DFT results

crystal; case; theory; magnetization integrated over the atomic spheres of the GeF at 174.07 fs [μ_B]; magnetization integrated over the atomic spheres of the GeF at 219.84 fs [μ_B]
initially clean Ge(100)-p(2×2) (asymmetric dimers) with 3.1 F/nm² added; recoil ejection of GeF from the surface, kick along the outward normal to the group GeF as a whole, which has 3 Ge-Ge bonds to the surface and whose Ge lies 1.67 Å below the highest atom, 1.28 nm² cell at 0 K, one trajectory after a recoil of 5.666 eV; r²SCAN molecular dynamics; 0.24; 0.31